Calculated properties

When Ca2SbBr (space group R-3m) (cell parameters taken from Sr2SbBr) is calculated with HSE06, the theoretical minimum vertical band gap is 1.751 eV.
We ran PBEsol on ordered Zr0.75Ti0.25TaSi (space group Amm2) (remark: doubtful: it relaxed to a cell whose proportions differ from the given one's by over 8%) and found that its volume is 17 Å^3/atom.
When the Cu-In-Sn compound Cu10InSn (space group C2/m) is calculated with HSE12s+SOC, the volume is 14 Å^3/atom.
We ran WC on Sn8CSi (space group I-4) (remark: doubtful: it includes the strain energy of another functional's geometry) and found that its ΔHf is 0.2 eV/atom.